{"compound": "monolayer CuInP2S6 in the CuInP2S6-type structure", "system": "biaxial strain ε = +1%, uniform polarization switching, fixed cell", "method": "HSE06 on r²SCAN+rVV10 geometries", "remark": "not checked against measurements; not at this method's own saddle", "switching barrier [meV per 10-atom cell]": 259.30}